Compound  Symmetry  System  Functional  Result
Mg6Y2Zr  P6/mmm  (11-20) surface, 8.9 Å film  r2SCAN+rVV10  computed VBM–CBM gap 0.00 eV
defect chalcopyrite cobalt thiogallate  -  indium-on-cobalt substitution (InCo), 12.5% In  HSE06  computed width of the largest electronic gap close to EF 2.690 eV; computed electronic gap between occupied and empty levels 0.037 eV; total spin magnetic moment of the cell 20 Bohr magnetons; largest atomic spin magnetic moment 2.588 Bohr magnetons
LaCrSe3  Pnma  (010) surface, 7.9 Å film  SOGGA  workfunction 4.42 eV
orthorhombic Co3Al2NiPt4  Amm2, orthorhombic  -  LDA  computed VBM–CBM gap 0.00 eV